First-principles data

With r2SCAN, we obtain for the recoil ejection of SiCl from the surface of H-capped Si0.5Ge0.5(100)-(2×1) surface (one H per dimer atom) in which 6.5 H per nm² have been exchanged for Cl (surface-normal impulse toward the vacuum on all of SiCl, linked to the slab by 3 Si–Ge bonds, its Si located 2.03 Å below the uppermost atom, 1.22 nm² cell at 0 K) (remark: Bader's method divides the host's own bonds unreliably) a Bader charge of the kicked Si (before the kick) of 1.03 e and a mean Bader charge of the Ge bonded to it (before the kick) of -0.06 e.